Simulation summary

- Ge8 Pd21 (#88): r²SCAN+rVV10 E_f -0.48 eV per atom
- MgGa2SnN4 (I-42m): AMSET without the carriers' screening of phonons (r²SCAN's bands fitted to HSE06's, with spin-orbit coupling) ratio of POP to total scattering rate for electrons in the pristine crystal at T = 900 K 96 %, thermoelectric power factor (PF) anisotropy ratio, best/worst axis, with electron doping optimised for the best axis (AMSET, T = 900 K) 1.0, maximum n-type power factor along the best axis at 900 K (AMSET) 5.4 μW/(cm K²), n-type electrical conductivity from AMSET at a carrier density of 10¹⁹ cm⁻³ and T = 900 K 95 S/cm, AMSET carrier mobility at an n-type doping level of 10¹⁹ cm⁻³ and T = 900 K 60 cm² V⁻¹ s⁻¹
- Au3 Ba4 Ga1 (#25): r²SCAN density 7.35 g/cc, formation energy ΔE_cp relative to the most competing phases 39 meV/atom, atomization energy per atom 3.33 eV per atom, D(E_F) 0.60 per eV per atom
- Rh2 Sb1 Sn1 (#26): G0W0 from r²SCAN excited-electron lifetime at 2 eV from one-shot GW 10.2 fs, λ_IMFP of electrons at an energy of 2 eV (G0W0) 6.6 nm, λ_IMFP of electrons at an energy of 5 eV (G0W0) 1.7 nm, G0W0 hole lifetime at 2 eV 7.0 fs, hole IMFP at 2 eV (G0W0) 1.1 nm
- N1 Si3 Ta5 (#193), (10-11)-oriented surface: r²SCAN E_vac − E_F 4.05 eV
- S3 Sc4 (#65), (2 0 1)-oriented surface: r²SCAN surface formation energy 0.72 J/m2
- SrLu2O4 (strontium lutetium oxide) (#62), temperature: 300: r²SCAN maximum directional lattice thermal conductivity at 300 K from the Boltzmann transport equation with r2SCAN 10.09 W/(m·K), directionally averaged lattice thermal conductivity κ_l at 300 K for a monoisotopic composition (Peierls–Boltzmann equation, r2SCAN) 6.04 W/(m·K), four-phonon contribution to the total scattering rate of heat-carrying phonons at 300 K (BTE, r2SCAN) 5.2 %, κ-weighted median phonon MFP (r2SCAN, BTE, 300 K) 32.8 nm, lattice thermal conductivity along the a axis at 300 K from the Boltzmann transport equation with r2SCAN 4.12 W/(m·K), phonon thermal conductivity along b at 300 K from r²SCAN Boltzmann transport calculations 10.09 W/(m·K)
- Ni2 Pd1 (#71), (1 1 0)-oriented surface: r²SCAN surface formation energy 1.68 J/m2
- Ca3 O12 Ti4 Y1 (#6): r²SCAN+rVV10, from the Fermi surface mean plasma frequency 2.04 eV
- defect chalcopyrite CdIn2Se4 (I-4): r²SCAN+rVV10 density 5.46 g/cc, formation energy ΔE_cp relative to the most competing phases -25 meV/atom, atomization energy per atom 3.20 eV per atom [measured: density 5.54 g/cm³ (β)]
- Ba2 O6 Sc1 U1 (#225): r²SCAN V/N 15.4 Å^3/atom
- As2 Dy1 Ni4 (#136): r²SCAN (remark: 4f moments left out) net spin moment 0.00 μB/atom
- Cd3 Ho1 Pb1 (#65): r²SCAN (remark: 4f moments left out) net spin moment 0.00 μB/atom
- F11 Li4 O1 V3 (#1): r²SCAN+U G 36 GPa, Young's modulus E 91 GPa
- tetragonal thallium indium ditelluride: r²SCAN+rVV10 density 7.27 g/cc, formation energy ΔE_cp relative to the most competing phases -78 meV/atom, atomization energy per atom 2.98 eV per atom
- C2 N1 Ti6 (#136): r²SCAN E_f -0.99 eV per atom